Calculated properties

rev-vdW-DF2 gives gaseous CCl3F3Si (SMILES FC(F)(F)[Si](Cl)(Cl)Cl) (from the crystal with space group C2/m, 2 formula units per primitive cell) a dipole moment of 1.40 D, a lowest harmonic wavenumber of 40 cm-1, a mean Si-Cl bond length of 2.028 Å and a mean Si-C bond length of 1.935 Å.